First-principles data

Formula  Space group  Case  Theory  Remark  Result
indium zinc oxide (amorphous, 1 In per 3 Zn)  -  H atom (neighbours Zn at 1.70 Å (which has 3 O), In at 2.03 Å (5 O); nearest O at 2.49 and 2.59 Å; H at 1.84 Å) at an O vacancy holding two H (charge +1; as two H on metals; the missing O was bonded to 2 In and 2 Zn; nearest metals Zn at 1.8 Å, Zn at 2.4 Å, In at 2.5 Å, In at 2.6 Å and Zn at 2.7 Å)  r²SCAN  a learned potential made the glass; the structure isn't a minimum in HSE06; this form is never the stable one in HSE06  s contribution to the local spin moment in the PAW sphere 0.134 electrons
gaseous N,N'-di-tert-butylacetamidine (HtBu-amd)  -  C atom (bonded to 3 H and C; C-C 1.52 Å), isolated gas-phase molecule  r²SCAN+rVV10  -  shortest C-H bond distance 1.08 Å; distance from C to its farthest bonded H neighbor 1.09 Å
hydroxylated (0001) surface of hexagonal La2O3 with 10.0 OH groups per nm²  -  reaction OH* + aniline → NHPh* + H2O, surface cell area 1.20 nm², p = 10 Pa  transition-state theory on ωB97M-V//r²SCAN+rVV10  r2SCAN+rVV10 missed its lab check on sticking probabilities; includes a rearrangement of the surface; the slab has a lower form; the surface has many forms, and lower ones may exist  Arrhenius activation energy referenced to the adsorbed state at 250 °C 0.41 eV; log10 of the surface reaction rate constant relative to the adsorbed state, k in s⁻¹, T = 250 °C 8.6
antiferroelectric O3PbZr  -  H_O center, 4g site coordinated to 2 Zr and 1 Pb atoms, average bond length 2.21 Å, assuming pure elemental reservoirs  rev-vdW-DF2 with HSE06 band edges  not checked against measurements  ΔHf (EF = E_VBM + Eg/2) 3.69 eV; ground-state defect charge for EF − EV = Eg/2 1 e
amorphous indium gallium zinc oxide with an atomic ratio of In:Ga:Zn = 1:3:2  -  Ga atom (neighbours O at 1.85, 1.86 and 1.90 Å; H at 1.62 Å; nearest metal Ga at 2.83 Å; 1.62 Å from the defect) at an O vacancy holding one H (charge 0; as H on metal; the missing O was bonded to 2 Ga and 1 Zn; nearest metals Ga at 1.8 Å, Ga at 1.9 Å, Zn at 2.6 Å, Ga at 3.5 Å and Zn at 3.6 Å)  r²SCAN  a learned potential made the glass; this form is never the stable one in HSE06  s contribution to the local spin moment in the PAW sphere 0.045 electrons; p-electron spin moment of the atom within its PAW sphere 0.043 electrons; d contribution to the atomic spin moment inside the PAW sphere 0.001 electrons
the reaction Ta(NH3)Cl3* → Ta(NH3)Cl2* + Cl* on N-terminated ε-TaN(10-11)  -  -  r²SCAN+rVV10//rev-vdW-DF2  the same calculation in rev-vdW-DF2 missed its lab check  transition-state energy relative to the adsorbed reactant 0.24 eV
CH3-functionalized α-cristobalite SiO2(101) with 4.9 Si–CH3 sites/nm²  -  N atom (in N2O; bonded to N and O) of reacted N2O (turned into CH3N2O (with CH3 from the slab, on Si)), at a coverage of 0.61/nm²  HSE06 ΔSCF on r²SCAN+rVV10 geometries  its lab check passed, but had no case like this; other products may be lower; less sure, as electrons probably drifted into a level that the hole pulls down  N 1s XPS binding energy referred to the vacuum level of the surface before adsorption and calibrated to a single measured peak 407.34 eV
cubic BN  -  As_N center, charge q = 0, n_def = 1×10²⁰ cm⁻³  r²SCAN + T-matrix and Boltzmann transport  this method missed its lab check  κ_lat at room temperature with the defects modeled as pure mass disorder 346 W/mK; lattice thermal conductivity at room temperature with defect scattering from force-constant changes only 629 W/mK
BN monolayer supported on a polar α-In2Se3-like Al2Se3 monolayer  -  √7×√7 on √3×√3 cells, rotated by 11°, the polar layer strained to fit, the polar layer's dipole away from BN, which lies on its sixfold side  rev-vdW-DF2  not checked against measurements  layer-layer binding energy 15.35 meV/Å^2; interlayer spacing d (between the facing atomic planes) 3.460 Å; electrostatic potential offset of the upper vacuum from the lower vacuum -1.532 V
free-standing (111) slab of polar orthorhombic (Pca21) HfO2 with 5 cation layers  -  c as the polar axis, biaxial strain of +3%, no adsorbates  r²SCAN+rVV10  not checked against measurements  interplanar spacing of cation planes 1 and 2, indexed from the surface the polarization points toward 2.806 Å; interplanar spacing of cation planes 2 and 3, indexed from the surface the polarization points toward 2.872 Å; interplanar spacing of cation planes 3 and 4, indexed from the surface the polarization points toward 2.844 Å; interplanar spacing of cation planes 4 and 5, indexed from the surface the polarization points toward 2.812 Å
5-layer stack of WS2 in AbA CaC AcA CaC AcA stacking  -  stacking written from the bottom layer up, anion sites capitalized  HSE06 on r²SCAN+rVV10 geometries  not checked against measurements  vacuum-aligned CBM at fractional position 0.53 along Γ→K (top-side vacuum reference) -3.844 eV; layer-projected weight of the conduction band minimum (CBM) on layer 1 from the bottom 5 %; layer-projected weight of the conduction band minimum (CBM) on layer 2 from the bottom 21 %; layer-projected weight of the conduction band minimum (CBM) on layer 3 from the bottom 35 %; layer-projected weight of the conduction band minimum (CBM) on layer 4 from the bottom 29 %; layer-projected weight of the conduction band minimum (CBM) on layer 5 from the bottom 10 %
hexagonal Rh3W  #194  relaxed using the r2SCAN functional  HSE  -  ρλ along the a axis at constant λ 12.9 ×10⁻¹⁶ Ω m²; (ρ₀λ)_c, constant mean free path 8.45 ×10⁻¹⁶ Ω m²; ratio λ/⟨σ⟩ of mean free path to direction-averaged conductivity (constant λ) 11.0 ×10⁻¹⁶ Ω m²
glassy In2O3  -  In atom (bonded to 5 O; to 6 O without the defect; 3.18 Å from the defect) at an O vacancy holding two H (charge 0; as two H on metals; the missing O was bonded to 4 In; nearest metals In at 2.1 Å, In at 2.4 Å, In at 2.7 Å, In at 2.8 Å and In at 3.5 Å)  LAK on r²SCAN geometries  such values missed their lab check, which had only other elements; a learned potential made the glass; includes a lasting rearrangement of the glass  ¹¹⁵In NMR quadrupolar coupling parameter C_Q 177 MHz
polar o-Hf0.5Zr0.5O2 with 12.5% of the cations replaced by Al and 3.12% of the O sites left vacant as compensation  -  fully relaxed, one Hf14Zr14Al4O62 special quasirandom structure (SQS), single-domain, x_1 along the long axis and x_3 along P, with P referenced to fluorite  r²SCAN+rVV10  not checked against measurements; the polar phase is strongly distorted; a more distorted form of the stress-free polar phase is lower; linear only in small strains  piezoelectric coefficient e33 -3.07 C m⁻²; piezoelectric coefficient e31 -1.20 C m⁻²; piezoelectric coefficient e32 -1.51 C m⁻²; piezoelectric coefficient e15 -0.04 C m⁻²; piezoelectric coefficient e24 0.73 C m⁻²
Al2O3 (amorphous) on (001) SnO  -  Al atom (bonded to 4 O at 1.75 to 1.88 Å and 1 Sn at 2.97 Å; 0.8 Å into the amorphous Al2O3 from the interface) in a stack  r²SCAN ΔSCF on HSE06+D3(BJ) geometries  atoms' shifts narrowly missed their lab check; one small model of the interface; the frozen core made Al's shifts 12% off in test molecules  Al 2p binding energy shift relative to the average inside the amorphous Al2O3 -0.86 eV
Cl_Mo substitutional defect at the (114) symmetric [1-10]-tilt grain boundary in C11b MoSi2  -  most stable site, solute coverage of 1 atom per 0.81 nm²  r²SCAN  -  shortest Cl–Si interatomic distance involving the solute 2.35 Å; shortest Cl–Mo interatomic distance involving the solute 2.38 Å; Voronoi cell volume of the Cl solute 17.5 Å³
the reaction PH3* → PH2* + H* on Ru/Si-terminated CsCl-type RuSi(110)  -  -  harmonic transition-state theory on r²SCAN+rVV10//rev-vdW-DF2  the same calculation in rev-vdW-DF2 missed its lab check on barriers; the saddle is mainly another motion than the bond's breaking  log10(kf/s⁻¹) at 200 °C 9.4; log10(kf/s⁻¹) at 300 °C 9.8; log10(kf/s⁻¹) at 400 °C 10.1; log10(k_rev/s⁻¹) at 300 °C, per site at unit coverages 8.5; log10 γ at 300 °C, γ = reaction probability per gas-surface collision 0.0
low-density a-InGaZnO4 (ρ = 4.75 g/cm³)  -  In atom (bonded to 5 O at 2.03 to 2.32 Å), defect-free, melt-quenched sample 4  HSE06 on r²SCAN geometries  such values missed their lab check, which had only other elements; a learned potential made the glass  ¹¹⁵In NMR quadrupolar coupling parameter C_Q 300 MHz
(111) rs-MgO/rs-BeO SL  -  alternating 2 and 1 cation planes, zero stress, space group Pc  DFT-LDA  not checked against measurements; the rock-salt cell is probably only metastable; the rock-salt cell is far from its ideal form; functionals give different space groups  calculated energy gap 4.38 eV
the gas-phase dissociative electron attachment e⁻ + c-C4H2F6 → C4HF6⁻ (SMILES FC1(F)[CH]C(F)(F)C1(F)F) + H  -  parent molecule: 1,1,2,2,3,3-hexafluorocyclobutane  ωB97M-V//ωB97X-D3(BJ)  not checked against measurements  thermodynamic threshold energy at 0 K 1.29 eV
bare (110) face of molybdenum  -  reaction HCOOH → O2CH* + H* (by O-H scission), surface cell area 1.12 nm², p = 10 Pa  transition-state theory on rev-vdW-DF2//r²SCAN+rVV10  this method missed its lab check on sticking probabilities; with estimated vibrations  log10 of the net turnover frequency in s⁻¹ at 150 °C, neglecting competing reactions 4.6; log10 of the net turnover frequency in s⁻¹ at 250 °C, neglecting competing reactions 4.5; log10 of the net turnover frequency in s⁻¹ at 350 °C, neglecting competing reactions 4.5; log10 of the net turnover frequency in s⁻¹ at 450 °C, neglecting competing reactions 4.5
tetragonal SiZr2  #140  off-center O on the Si site  RPBE + defect scattering theory  not checked against measurements  direction-averaged residual resistivity per atomic percent in the dilute limit 32.1 μΩ cm per at.%
(0001)-oriented wurtzite Al0.67Sc0.33N between shorted (111)-oriented aluminum electrodes  -  8 cation planes thick, ordered alloy with zigzag chains of the rarer cation, fcc Al strained to fit the film, abrupt single-domain model, with 1 N removed and 1 O added for each outermost cation at its top interface, polarized away from the top interface  PBEsol with a finer k-mesh on r²SCAN+rVV10 geometries  the same calculation in HSE06 missed its lab check  electron barrier height for polarization directed away from the interface 0.41 eV; electron barrier height for polarization directed toward the interface 0.87 eV; p-type SBH (polarization away from the interface) 2.50 eV; hole SBH at the interface on the head side of the polarization vector 2.04 eV
bare Ni(100) following sulfur adsorption, 4.2 × 10¹⁴ cm⁻² S added  -  surface area of 0.96 nm² per cell  r²SCAN+rVV10  -  back bonds broken per computational cell 0.0